chalcopyrite ZnGeSb2 (114) surface (I-42d)
functional: r2SCAN
surface energy: 0.6 J/m²

Rh2FeGe (I4/mmm)
functional: r2SCAN
formation energy from the elements: -0.4 eV atom⁻¹

ordered CdTe0.8Se0.2 (P3m1)
functional: AMSET (on r²SCAN's bands)
electron mobility in the cell: 352.4 cm²/Vs
hole mobility (μh) of the cell's absorber: 67.9 cm²/Vs

BaP3 (C2/m)
functional: r²SCAN+rVV10
ρ: 3.95 g cm⁻³
energy above the convex hull of competing phases: 31 meV per atom
E_coh per atom: 4.03 eV atom⁻¹

Cr3GaN (P-4m2)
functional: r2SCAN
mean atomic volume: 13 Å3/atom

O3-NaTiO2 (R-3m)
functional: r2SCAN
shear modulus of elasticity: 84 GPa
Young's modulus E: 209 GPa

TiV5C6 (C2/m)
functional: r2SCAN
bulk modulus K: 312 GPa

NaBeAsO4 (I-4)
functional: r2SCAN
bulk modulus K: 65 GPa

Fe3Ga3Ge2 (P-1)
functional: r2SCAN
mean atomic volume: 14 Å3/atom

Fe6CoSi (P4/mmm)
functional: r2SCAN
ρ: 7.68 g cm⁻³
energy above the convex hull of competing phases: 29 meV per atom
E_coh per atom: 4.82 eV atom⁻¹
total density of states (TDOS) at EF: 0.53 per eV per atom

wurtzite boron phosphide (10-10) surface
functional: r2SCAN
surface energy: 1.6 J/m²

Sc4SiN3 (20-1) surface (C2/m)
functional: r2SCAN
surface energy: 1.6 J/m²